DFT results

With r2SCAN+rVV10, we obtain for monoclinic (P21/c) ZrO2 with N on 3.12% of the anion sites and Cl on 3.12% of the anion sites (stress-free, Zr32O60N2Cl2 cell) (remark: not checked against measurements) a Hill bulk modulus of 162 GPa and a Hill shear modulus of 91 GPa.
With r2SCAN+rVV10, we obtain for HfO2 in the tetragonal P42/nmc phase with 6.25% silicon and 6.25% tin substitution on the cation sublattice (0 GPa, Hf28Si2Sn2O64 quasirandom supercell, single configuration) (remark: not checked against measurements; the tetragonal cell is distorted, and is tetragonal only on average) a Hill bulk modulus of 206 GPa and a Hill shear modulus of 55 GPa.
With r2SCAN+rVV10, we obtain for cation-codoped polar orthorhombic HfO2 containing Sc (12.5% of cation sites) and Mo (6.25% of cation sites) (0 GPa, Hf26Sc4Mo2O64 quasirandom supercell, single configuration) (remark: not checked against measurements) a Hill bulk modulus of 196 GPa and a Hill shear modulus of 108 GPa.
With r2SCAN+rVV10, we obtain for ZrO2 in the tetragonal P42/nmc phase with 6.25% barium and 12.5% tantalum substitution on the cation sublattice (0 GPa, Zr26Ta4Ba2O64 quasirandom supercell, single configuration) (remark: not checked against measurements; the tetragonal cell is distorted, and is tetragonal only on average) a Hill bulk modulus of 209 GPa and a Hill shear modulus of 77 GPa.